## Ti6PdAu (Pm-3, cubic), Cu dopant on a Pd site, 1/4 substitution
HSE06 results
density of states within about 0.4 eV of the Fermi energy: 0.759 states/eV per atom

## D019 Fe3Ga
HSE06 results
density of states within about 0.4 eV of the Fermi energy: 0.372 states/eV per atom
spin polarization P close to the Fermi level: -33.12 %
largest on-site spin moment: 3.081 μB
experiment: Fe3Ga (Fm-3m): ordered moment 2.18 μB (for Fe, 298 K, site D)

## Sc4Ag2ZnGa (R-3m, rhombohedral)
HSE03 results
density of states within about 0.4 eV of the Fermi energy: 0.598 states/eV per atom

## Y3NiSn5 (P31m), Bi substituting for Sn (9-fold site), 1 in 15
rev-vdW-DF2 results
density of states within about 0.4 eV of the Fermi energy: 0.605 states/eV per atom

## MgCr5S8 (I-4m2), neutral Cr vacancy (6-fold site), 28-atom cell
HSE06 results
density of states within about 0.4 eV of the Fermi energy: 0.117 states/eV per atom
spin polarization P close to the Fermi level: 97.22 %
net spin magnetization integrated over the cell: 26 μB
largest on-site spin moment: 3.030 μB

## Ca2La2Ir8As5P3 (Imm2)
r²SCAN results
density of states within about 0.4 eV of the Fermi energy: 0.431 states/eV per atom

## Ti8V4PdAu3 (Cm, monoclinic)
r²SCAN results
density of states within about 0.4 eV of the Fermi energy: 0.911 states/eV per atom
energy of mixing ΔE_mix (reference states: Ti2VAu and Ti2VPd, both in space group Ama2): -1.641 meV/atom

## HfTi4NbN6 (Pm, monoclinic), Sn dopant on a Ti site (site 4 of 4), 1/8 substitution
OFR2 results
density of states within about 0.4 eV of the Fermi energy: 0.403 states/eV per atom

## Ti5In2 (C2/m, monoclinic)
r²SCAN results
density of states within about 0.4 eV of the Fermi energy: 1.026 states/eV per atom

## Ge4Si5C3 (P3m1, trigonal), Bi dopant on a Ge site (site 1 of 4), 1/12 substitution
r2SCAN+SOC results
density of states within about 0.4 eV of the Fermi energy: 0.112 states/eV per atom

## TaS2 (R-3m, rhombohedral)
rev-vdW-DF2 results
density of states within about 0.4 eV of the Fermi energy: 0.473 states/eV per atom

## BaAlP2O8 (P-3m1)
HSE06 results
density of states within about 0.4 eV of the Fermi energy: 0.433 states/eV per atom